B2GP-PLYP-D3(BJ)//ωB97X-D3(BJ) run on gas-phase ion-pair dissociation e⁻ + CHFClBr → CFClBr⁺ + H⁻ + e⁻ (remark: not checked against measurements) finished: E_th (thermochemical, 0 K) = 11.58 eV
CCSD(T)//ωB97X-D3(BJ) run on gas-phase EI fragmentation HOCH2CH2OH + e⁻ → [CH2OH]⁺ + CH2OH + 2e⁻, parent molecule: ethylene glycol finished: E_th (thermochemical, 0 K) = 11.11 eV